Simulation summary

When SiH₂N(CH₃)₂(ads) → N(CH₃)₂(ads) + SiH₂(ads) on δ-Ni₂Si(100) with Ni termination, axes b < a < c is calculated with harmonic transition-state theory on optB88-vdW//rev-vdW-DF2 (remark: the same calculation in rev-vdW-DF2 missed its lab check on barriers), the log10(k_1/s⁻¹), forward step, T = 200 °C is -0.2, the log10(k_1/s⁻¹), forward step, T = 300 °C is 2.0, the log10(k_1/s⁻¹), forward step, T = 400 °C is 3.6 and the log10 of the site-normalized backward rate constant in s⁻¹ at unit coverages, 300 °C is 7.0.

We ran DFT (LDA) on polar orthorhombic (Pca21) HfO2 with Nd on 6.25% of the cation sites and compensating vacancies on 1.56% of the O sites ((001) film at +2% biaxial strain, one quasi-random Hf30Nd2O63 cell) (remark: not checked against measurements) and found that its mean static dielectric constant at fixed strain is 23.7, its film k value (static, out-of-plane, fixed strain) is 23.8, its ε_∞ (mean) is 5.11, its static dielectric constant along the long a axis at fixed strain is 20.8, its ε_22^S (static) is 26.5 and its static dielectric tensor component ε_33 at fixed strain, with 3 along the polar axis c is 23.8.

We ran HSE06 (relaxed in HSE06) on oxygen interstitial defect in amorphous In-Ga-Zn oxide of metal composition In:Ga:Zn = 1:3:6 (at a site where it rests at charge 0 as a peroxide ion, with O bonded to Zn at 1.97 Å, In at 2.19 Å, and O bonded to Ga at 1.86 Å, Zn at 2.13 Å, Zn at 2.23 Å, Fermi level at the conduction band minimum, against ½O2) (remark: a learned potential made the glass; not checked against measurements, and a related check on crystals missed; one site in one model; a lower form of another sort isn't counted) and found that its formation energy of the defect in the -1 charge state is -0.38 eV.

When the reaction Al(CH3)3(g) + H* → Al(CH3)2* + CH4(g) (exchange with a surface group; the two bonds swap partners) at a surface Si atom on H-passivated 4H-SiC(0001) (surface supercell of 0.98 nm²) is calculated with transition-state theory on rev-vdW-DF2//r2SCAN+rVV10 (remark: not checked against measurements), the log rate (base 10, s⁻¹ per free site) with the gas at 1 Torr as the initial state, at 1100 °C is -4.7, the log rate (base 10, s⁻¹ per free site) with the gas at 1 Torr as the initial state, at 1350 °C is -3.9 and the log rate (base 10, s⁻¹ per free site) with the gas at 1 Torr as the initial state, at 1600 °C is -3.3.

We ran transition-state theory on optB88-vdW//r2SCAN+rVV10 on the reaction [C4H9S]* + MoO2Cl2 → Cl* + [C4H9S]MoO2Cl at a full inhibitor layer of butanethiol (bound by BuSH → C4H9S* + ½ H2; 6.1 per nm²), less one molecule per cell, on clean Cu(111) (supercell area 1.48 nm², p_gas = 10 Pa) (remark: not checked against measurements; from a constrained structure, not a true saddle; the top may be a constrained point on the way into the layer; with estimated vibrations) and found that its Arrhenius activation energy E_a with the adsorbed state as initial state, T = 400 °C is 0.34 eV, its log10(k/s⁻¹) from the adsorbed state at 400 °C is 9.9, its log10(k_rev/s⁻¹) at 400 °C is 10.9 and its log10 of the reactive sticking coefficient at 400 °C is -2.6.

We ran rev-vdW-DF2//r2SCAN+rVV10 on the reaction SiH4(g) + H* → SiH3* + H2(g) (exchange with a surface group; the molecule's H atom bonds to the surface group's H atom, and the rest of the molecule stays on the surface) at a surface P atom on H-passivated In₀.₅Ga₀.₅P(001) with a 2×2 reconstruction (one H atom per surface dimer, 1.28 nm² supercell) (remark: not checked against measurements; one random arrangement of the alloy) and found that its forward reaction barrier from the adsorbed state is 1.63 eV, its apparent activation energy (TS relative to the separated reactants) is 1.37 eV, its activation energy of the reverse reaction starting from the adsorbed products is 1.35 eV and its effective energy barrier including the desorption step (largest climb from any state to any later state) is 1.63 eV.

When InAs (F-43m) with Te on 1.56% of the As sites (2.8×10²⁰ cm⁻³) (periodic array of neutral dopants, at the undoped r2SCAN+rVV10 lattice, no spin-orbit coupling) is calculated with DFT-r2SCAN (remark: not checked against measurements; the sampled k-points may miss some valleys), the ε_F − ε_c for the undoped host with a jellium background at matched electron concentration is 1.201 eV.

We ran transition-state theory on PBEsol with r2SCAN+rVV10's prefactor on a single Mo atom adsorbed on Au(100) (remark: the same calculation in r2SCAN+rVV10 missed its lab check on barriers; the adatom is metastable, as it's lower once it enters or rearranges the surface; functionals disagree on its spin; the prefactor is assumed, and may be tenfold off; only a scale, as the barrier is under 3 kT) and found that its k_ex per path, adatom ↔ surface atom (T = 250 °C) is 2e+11 s⁻¹ and its k_ex per path, adatom ↔ surface atom (T = 400 °C) is 3.8e+11 s⁻¹.

We ran ωB97X-D3(BJ) on gaseous Re(OH)⁺ (sextet, cation of: hydroxorhenium) and found that its harmonic normal-mode frequency no. 1 of 3 counted from the lowest is 693 cm⁻¹, its harmonic normal-mode frequency no. 2 of 3 counted from the lowest is 794 cm⁻¹ and its harmonic normal-mode frequency no. 3 of 3 counted from the lowest is 3788 cm⁻¹.

When Li1 Pd1 (P-6m2) (r2SCAN-optimized geometry) is calculated with LAK, the (ρ₀λ)_a, constant mean free path is 9.38 ×10⁻¹⁶ Ω m², the ρλ along the c axis at constant λ is 31.0 ×10⁻¹⁶ Ω m² and the constant-mean-free-path ρλ (harmonic mean over the three principal axes) is 12.2 ×10⁻¹⁶ Ω m².

We ran a collision-limit estimate on CCSD(T)//PBE0-D3(BJ) on the gas-phase reaction TiCl4(NH3) → TiCl4 + NH3 (remark: not checked against measurements) and found that its log10(k∞,max/s⁻¹) at 200 °C is 10.0, its log10(k∞,max/s⁻¹) at 300 °C is 11.2 and its log10(k∞,max/s⁻¹) at 400 °C is 12.0.

When N dopant on the O site at the 180° (110) domain wall in orthorhombic Pca2_1 Hf₀.₅Zr₀.₅O₂ (with the tetragonal pattern reversed and the polar layers in register, cations ordered in planes that alternate along c, charge -1, defect at (0.25, 0.75, 0.25) of the non-polar parent's cell, 3-fold O site, one defect per 74 Å² of wall, wall moving with oxygen crossing the cation plane) is calculated with HSE06 on r2SCAN+rVV10 geometries (remark: not checked against measurements; depends on the cell's width), the E_b of the pristine domain wall (same wall area) is 0.283 eV.

We ran r2SCAN ΔSCF on r2SCAN+rVV10 geometries on a surface Ta atom (bonded to 5 N, and to Cl of the adsorbate; 0.5 Å below the adsorbate-free surface's top heavy atom) beside reacted HCl (split into Cl (on Ta) and H (on Ta)) on bare cubic TaN(100), distorted (coverage 0.65 per nm²) (remark: its lab check passed, but had no case like this; the thin slab distorts; the surface is metastable, as it has a lower form; the slab is probably too thin, so it may be 0.4 eV off; its calibration, in a metal, may not carry over; other products may be lower) and found that its Ta 4f7/2 BE (vs. E_F, one-point calibration to experiment) is 24.13 eV.

When Hf3 P2 (Pnma) (r2SCAN-relaxed structure, b < c < a) is calculated with LAK, the specific Sharvin conductance, (111) plane is 0.259 ×10¹⁵ S/m².

When Al1 N1 (P6₃mc) (B4 structure, tensile axis ∥ [0001], uniaxial stress state) is calculated with RPBE, the true axial stress σ_t under 15% tensile strain is 35.5 GPa, the true axial stress σ_t under 16.2% tensile strain is 35.1 GPa and the true axial stress σ_t under 17.5% tensile strain is 33.9 GPa.

When gaseous TiH3Cl (name: chlorotrihydridotitanium) is calculated with PBE0-D3(BJ)//ωB97X-D3(BJ) (remark: not checked against measurements), the vertical ionization potential is 11.25 eV, the first adiabatic ionization energy (cation relaxes to a rearranged structure) is 7.66 eV, the vertical first electron affinity is 1.58 eV, the adiabatic electron affinity (AEA) is 2.01 eV and the vertical detachment energy (VDE) of the anion is 2.27 eV.

When hydrogen interstitial defect in amorphous In-Ga-Zn oxide of metal composition In:Ga:Zn = 1:3:2 (Δμ = 0 relative to ½H₂, E_F = CBM, sample 8 with 168 atoms) is calculated with DFT-HSE06 (remark: a learned potential made the glass; not checked against measurements), the formation energy of the most favorable site in the +1 charge state is -0.69 eV and the energy of formation at the most favourable site (charge -1, only the hydride included at -1) is 0.40 eV.

We ran RPBE on substitutional Cl at the Ir site of the Σ5 (310)[001] symmetric tilt grain boundary in CsCl-type IrAl (solute coverage of one atom per 0.85 nm²) (remark: not checked against measurements) and found that its Rice-Wang embrittlement energy per solute atom, signed negative for embrittlers and positive for cohesion enhancers, solute not redistributed after cleavage is -3.75 eV.

When the surface reaction NH₂* → NH* + H* on the Si-terminated IrSi(011) surface (axes b < a < c) is calculated with optB88-vdW//rev-vdW-DF2 (remark: not checked against measurements), the energy of reaction with all species adsorbed separately is 1.19 eV.

When the reaction H2* + Br* → HBr* + H* on Mo/N-terminated β-Mo2N(001) is calculated with r2SCAN+rVV10//rev-vdW-DF2 (remark: not checked against measurements), the energy of reaction with all species adsorbed separately is 2.04 eV.

When a Zn atom (bonded to 4 O at 1.94 to 2.06 Å; 2.3 Å from the defect's centre; 7.0 Å into the amorphous InGaZnO4 from the interface) at an O vacancy (charge 0; 6.4 Å into the amorphous InGaZnO4 from the interface) in a stack of amorphous Al2O3 on amorphous InGaZnO4 is calculated with PBEsol ΔSCF on HSE06 geometries (remark: atoms' shifts narrowly missed their lab check; one small model of the interface), the ΔBE(Zn 2p) vs. the interior mean of defect-free amorphous InGaZnO₄ is 0.07 eV, the initial-state contribution to the Zn 2p core-level shift relative to the mean line position inside defect-free amorphous InGaZnO₄ is 0.26 eV and the final-state contribution to the Zn 2p core-level shift relative to the mean line inside defect-free amorphous InGaZnO₄ is -0.19 eV.

We ran optB88-vdW//rev-vdW-DF2 on the reaction Ti(CH3CH(CH3)O)4* + H* → Ti(CH3CH(CH3)O)3* + CH3CH(CH3)OH* on Al-terminated γ-TiAl(110) (remark: this method puts whole depositions too far uphill) and found that its energy of reaction with all species adsorbed separately is 1.58 eV.

We ran harmonic transition-state theory on rev-vdW-DF2 on scission of surface-bound Mo(C₂H₄)Cl₄ into surface-bound MoCl₄ and C₂H₄ on Mo(110) (remark: this method missed its lab check on barriers; no saddle was found on the path) and found that its log10(k_1/s⁻¹), forward step, T = 200 °C is 8.8, its log10(k_1/s⁻¹), forward step, T = 300 °C is 10.2, its log10(k_1/s⁻¹), forward step, T = 400 °C is 11.2 and its log10 of the site-normalized backward rate constant in s⁻¹ at unit coverages, 300 °C is 0.6.

We ran harmonic transition-state theory on RPBE//rev-vdW-DF2 on IrCl₃* → IrCl₂* + Cl* on Ir(111) (remark: it probably has a faster way to split) and found that its log10(k_1/s⁻¹), forward step, T = 200 °C is 8.3, its log10(k_1/s⁻¹), forward step, T = 300 °C is 9.1, its log10(k_1/s⁻¹), forward step, T = 400 °C is 9.6 and its log10 of the reactive sticking coefficient at 300 °C is 0.0.

We ran scalar-relativistic r2SCAN on the P + P system (two neutral atoms in free space) (minimum-energy electronic state among those found) and found that its highest occupied molecular orbital energy at a separation of 0.4 Å is -5.98 eV, its highest occupied molecular orbital energy at a separation of 0.45 Å is -5.83 eV, its highest occupied molecular orbital energy at a separation of 0.5 Å is -5.10 eV, its highest occupied molecular orbital energy at a separation of 0.6 Å is -4.91 eV, its highest occupied molecular orbital energy at a separation of 0.7 Å is -4.35 eV and its highest occupied molecular orbital energy at a separation of 0.8 Å is -3.97 eV.

When nitrogen substituting for oxygen in amorphous InGaZnO₄ generated with a cooling rate of 270 K/ps (nearest neighbors of the original O atom: Ga (1.90 Å), Zn (1.98 Å), Zn (2.05 Å), In (2.19 Å), E_F = E_C, vs. ½N₂ and ½O₂) is calculated with DFT-r2SCAN (remark: a learned potential made the glass; not checked against measurements, and a related check on crystals missed; a single hole may be bound too weakly; one site in one model), the formation energy of the defect in the 0 charge state is 4.65 eV.

When substitutional F on the O site in amorphous In-Ga-O (In:Ga = 2:1) (O site with Ga–O = 1.90 Å and In–O = 2.14, 2.20, 2.43 Å before defect formation, E_F = E_CBM, chemical potentials from ½F₂ and ½O₂) is calculated with DD-PBE0 (remark: a learned potential made the glass; not checked against measurements; one site in one model), the formation energy of the defect in the +1 charge state is -0.94 eV.

When the S_Te defect in monoclinic As₂Te₃ (Wyckoff position 4i, 3-fold coordinated by As, average bond length 2.82 Å) is calculated with r2SCAN+rVV10 (remark: a lower state may be missing), the unpaired electron number in the q = -1 state is 1.

When a CH₃O overlayer on the Si-terminated (011) face of PtSi (b < a < c axis setting) (A = 1.58 nm²) is calculated with RPBE//rev-vdW-DF2 (remark: not checked against measurements; the surface itself rearranges; at best metastable in rev-vdW-DF2; may be far too high, as forms that rebuild the surface were set aside), the mean energy of formation per adspecies at a surface density of 8.9 nm⁻², relative to CH₄(g), H₂O(g) and H₂(g) is 0.96 eV.

We ran ωB97X-D3(BJ) on gaseous Ti(vinyl)(OMe)3⁻ (doublet, anion of: trimethoxo(vinyl)titanium) and found that its minimum Hirshfeld spin population on a single methoxide ligand is 0.01 and its maximum spin population on one MeO ligand (Hirshfeld) is 0.04.

When the gas-phase dissociation TiCl4(AsH3)⁺ → TiCl4⁺ + AsH3 is calculated with ωB97M-V//ωB97X-D3(BJ) (remark: not checked against measurements), the ΔE_diss(0 K) is 2.05 eV.

We ran PBEsol ΔSCF on r2SCAN+rVV10 geometries on a surface Hf atom (bonded to 6 O, and to C of the adsorbate; 3.3 Å below the adsorbate-free surface's top heavy atom) beside intact adsorbed CO on non-crystalline HfO₂ carrying 6.7 OH per nm² of surface (surface coverage 0.84 nm⁻²) (remark: its lab check passed, but had no case like this; one small patch, and a learned potential made the glass; its calibration, in a metal, may not carry over; less sure for a transition metal in a compound) and found that its Hf 4f7/2 binding energy (referenced to the vacuum level of the adsorbate-free surface, calibrated to one measured line) is 20.45 eV.